First-principles data

Calculations on the band of the Si-O stretch of O bonded to Ru and Si (one mode per cell) at the reacting site before the step O-H* + O-Ru(C5H5)* → (O)2Ru* + CpH (earlier: RuCp2 binds at O-H and loses Cp as CpH) on a-SiO₂ with 4.1 surface OH sites per nm² (in-plane cell area of 1.5 nm²) with DFT-PBEsol (remark: one small patch, and a learned potential made the glass) yield a mean length of the stretching bonds of 1.593 Å.